Simulation summary

Crystal; Symmetry; System; Theory; 100 × F_cubic/F_harmonic at classical thermal displacements; % of heat-carrying phonon scattering from 4ph processes; Percentage contribution of tunneling to thermal conductivity
trigonal ZnS; P3m1, #156; at 600 K; DFT (r2SCAN); 29; 31; 6
Sn₂Yb₂O₇ pyrochlore; -; at 300 K; DFT (r2SCAN); 14; 7; 11
FrNiAlF6; Imma; at 600 K; r2SCAN+U; 27; 23; 39
half-Heusler NiHoSb; -; at 300 K; DFT (r2SCAN); 14; 7; 1
monoclinic RuGaCa₂O₆; P2₁/c, #14; at 600 K; DFT (r2SCAN); 22; 11; 25
NaSi3BO8; P-1; at 300 K; DFT (r2SCAN); 13; 15; 16
tetragonal TiHfSi₂O₈; I4̄m2, #119; at 600 K; DFT (r2SCAN); 17; 8; 14
monoclinic ScBiSr₂O₆; P2₁/c, #14; at 300 K; DFT (r2SCAN); 16; 9; 11
Ba2Co(BO3)2; C2/m; at 600 K; r2SCAN+U; 20; 31; 33
ScSeS; C2/m; at 300 K; DFT (r2SCAN); 19; 10; 2
trigonal CoBa₃Sb₂O₉; P3̄m1, #164; at 600 K; r2SCAN+U; 22; 12; 23
Ca2ZnHfS5; Cmc21; at 300 K; DFT (r2SCAN); 19; 9; 18
monoclinic MoY₂O₆; -; at 600 K; DFT (r2SCAN); 20; 10; 42
Sc2S3; R-3; at 300 K; DFT (r2SCAN); 18; 4; 4
trigonal SrGeSeO₆; P312, #149; at 300 K; DFT (r2SCAN); 11; 4; 2
orthorhombic VAl₄O₇; Cmcm, #63; at 300 K; r2SCAN+U; 14; 6; 3
tetragonal NdSF; P4/nmm, #129; at 600 K; DFT (r2SCAN); 21; 9; 8
alpha-NaFeO2; R-3m; at 300 K; r2SCAN+U; 17; 7; 2
orthorhombic MnLuO₃; Pnma, #62; at 300 K; r2SCAN+U; 15; 10; 10
monoclinic Pr₃Si₂S₈I; C2/c, #15; at 300 K; DFT (r2SCAN); 16; 10; 18
orthorhombic Sn₂CaTe₃; Immm, #71; at 300 K; r2SCAN+rVV10; 25; 30; 16
monoclinic HfCu₂Te₂Se; C2/m, #12; at 600 K; DFT (r2SCAN); 30; 13; 10
orthorhombic Ga₂CaTe₄; Cccm, #66; at 300 K; r2SCAN+rVV10; 19; 8; 7
orthorhombic PdMnAgO₄; Imma, #74; at 600 K; r2SCAN+U; 23; 12; 18